{"compound": "Zr2TiNi", "space_group": "P4mm", "method": "MACE-MPA-0 (machine-learned potential)", "shear modulus (VRH average) [GPa]": 30.22, "Young's modulus E in the Hill approximation [GPa]": 82.81, "elastic stiffness c11 [GPa]": 159.5, "elastic stiffness c12 [GPa]": 70.75, "elastic stiffness c13 [GPa]": 92.25, "elastic stiffness c33 [GPa]": 128.2}
{"compound": "ordered TiIn0.5Al0.5", "space_group": "P4/mmm", "method": "PET-OMAD-S (machine-learned potential)", "shear modulus (VRH average) [GPa]": 55.03, "Young's modulus E in the Hill approximation [GPa]": 141.1, "elastic stiffness c11 [GPa]": 184.8, "elastic stiffness c12 [GPa]": 62.45, "elastic stiffness c13 [GPa]": 83.15, "elastic stiffness c33 [GPa]": 146.8}
{"compound": "KLiCdO2", "space_group": "C2/m", "method": "SevenNet-l3i5 (machine-learned potential)", "shear modulus (VRH average) [GPa]": 19.10, "Young's modulus E in the Hill approximation [GPa]": 50.53, "frequency of the highest optical mode at Γ in the computed cell [cm-1]": 487.5, "Voigt-Reuss-Hill Poisson ratio ν_VRH": 0.323, "polycrystalline longitudinal sound velocity [km/s]": 4.318, "transverse sound velocity vt of the polycrystalline aggregate [km/s]": 2.207}
{"compound": "Zr8Au", "space_group": "I4/mmm", "method": "PET-OMAD-S (machine-learned potential)", "remark": "doubtful: it relaxed to a cell whose proportions differ from the given one's by over 8%", "shear modulus (VRH average) [GPa]": 21.65, "Young's modulus E in the Hill approximation [GPa]": 60.35, "elastic stiffness c11 [GPa]": 117.2, "elastic stiffness c12 [GPa]": 85.96, "elastic stiffness c13 [GPa]": 86.20, "elastic stiffness c33 [GPa]": 102.0}